Simulation summary

At the DFT (LDA) level, Bi$_{4}$NO$_{4}$I in C2/m shows a heat of formation of -0.71 eV/atom.

At the SevenNet-l3i5 (machine-learned potential) level, Sn$_{3}$HfO$_{8}$ in C222 shows a heat of formation of -2.06 eV/atom.

At the DFT (LDA) level, TiZrSr$_{2}$O$_{6}$ in P4/mmm shows a heat of formation of -3.60 eV/atom.

In the lab, ZrSiO4 (zircon, I41/amd) shows a formation enthalpy of -2033.4 kJ/mol (298 K). According to DFT-PBEsol, ZrSiO4 in Imm2 has a heat of formation of -3.05 eV/atom.

According to PBE+D3, HgZnH$_{3}$F in Amm2 (remark: doubtful: it includes the strain energy of another functional's geometry) has a heat of formation of -0.22 eV/atom.

According to DFT-r2SCAN, TaNbP2 in Pmm2 has a heat of formation of -1.05 eV/atom.

At the PET-OMAD-S (machine-learned potential) level, SrCaCd4As4 in C2/m shows a heat of formation of -0.61 eV/atom.

At the DFT-r2SCAN level, Al$_{3}$As$_{2}$Sb in P3m1 (remark: doubtful: it includes the strain energy of another functional's geometry) shows a heat of formation of -0.47 eV/atom.

According to DFT-r2SCAN, PtSSe in P1 (remark: doubtful: it includes the strain energy of another functional's geometry) has a heat of formation of -0.43 eV/atom.

According to DFT-PBEsol, MnRuPtCo in P4mm (remark: not the ground state) has a heat of formation of 0.03 eV/atom.

At the LAK level, Ti$_{2}$P$_{4}$Te in P$\bar{6}$m2 (remark: doubtful: it includes the strain energy of another functional's geometry) shows a heat of formation of 0.03 eV/atom.

In the lab, SiO2 (amorphous) shows a formation enthalpy of -903.49 kJ/mol (298.15 K). At the DFT-r2SCAN level, fluorite-type SiO$_{2}$ shows a heat of formation of -1.71 eV/atom.

At the DFT-PBE level, Ta$_{2}$Co$_{4}$Cr$_{2}$Si$_{7}$ in I4/mmm shows a heat of formation of -0.47 eV/atom.

At the DFT-r2SCAN level, Sn$_{2}$CuAuNi$_{4}$ in R$\bar{3}$m (remark: doubtful: it includes the strain energy of another functional's geometry) shows a heat of formation of -0.09 eV/atom.

At the PET-OMAD-S (machine-learned potential) level, LiCa$_{2}$Ge in F$\bar{4}$3m shows a heat of formation of -0.21 eV/atom.

Experimentally, Sc2O3 (Ia-3) has a formation enthalpy of -1906.7 kJ/mol (298 K). According to revTPSS, Sc$_{2}$O$_{3}$ in P4$_{2}$/mcm (remark: doubtful: it includes the strain energy of another functional's geometry) has a heat of formation of -3.14 eV/atom.

At the rev-vdW-DF2 level, Al2B4N5As in Cm (remark: doubtful: the cells may differ in a second way, such as a distortion that only some of them made, so their differences needn't come from the stated change) shows a heat of formation of -0.68 eV/atom.

According to PBEsol+D3, InNaO$_{2}$ in P4mm (remark: doubtful: it includes the strain energy of another functional's geometry) has a heat of formation of -1.28 eV/atom.

At the DFT (LDA) level, Sn$_{2}$Ag$_{5}$Zr in Pmm2 shows a heat of formation of -0.08 eV/atom.

According to r²SCAN+D3(BJ), CSi$_{3}$O$_{8}$ in C2/m has a heat of formation of -1.96 eV/atom.

At the PBEsol+D3(BJ) level, GaInTe$_{2}$ in P$\bar{6}$m2 shows a heat of formation of -0.22 eV/atom.

According to DFT-PBE, Nb$_{5}$B$_{6}$ in Cmmm (remark: doubtful: it includes the strain energy of another functional's geometry) has a heat of formation of -0.78 eV/atom.

According to PBE+U, Cu4V3MnO8 in R-3m has a heat of formation of -1.52 eV/atom.

At the DFT (LDA) level, Sn$_{2}$Ti in I4/mcm (remark: doubtful: it includes the strain energy of another functional's geometry) shows a heat of formation of -0.29 eV/atom.

According to PET-MAD-S 1.6 (machine-learned potential), BiSbS$_{2}$ in P3m1 (remark: doubtful: it includes the strain energy of another functional's geometry) has a heat of formation of -0.25 eV/atom.

According to DFT-PBEsol, TaBiPb$_{2}$O$_{6}$ in I4/m has a heat of formation of -1.83 eV/atom.

At the PET-OMat-S (machine-learned potential) level, Sn$_{2}$Cu$_{3}$Ag$_{3}$ in R$\bar{3}$m shows a heat of formation of 0.07 eV/atom.

At the AM05 level, Al$_{2}$Ti$_{3}$Y$_{3}$C$_{2}$ in P4mm (remark: doubtful: it includes the strain energy of another functional's geometry) shows a heat of formation of -0.33 eV/atom.

At the MACE-MPA-0 (machine-learned potential) level, ZrCrCu6 in Pmm2 shows a heat of formation of 0.05 eV/atom.

At the SevenNet-0 (machine-learned potential) level, RuZrCa$_{2}$O$_{6}$ in Fm$\bar{3}$m shows a heat of formation of -2.41 eV/atom.

At the DFT-PBEsol level, Pd$_{3}$MnB$_{2}$C$_{2}$ in P$\bar{6}$m2 (remark: doubtful: it includes the strain energy of another functional's geometry) shows a heat of formation of 0.41 eV/atom.

According to DFT-PBEsol, Al$_{2}$YLaO$_{6}$ in R32 (remark: doubtful: it includes the strain energy of another functional's geometry) has a heat of formation of -3.36 eV/atom.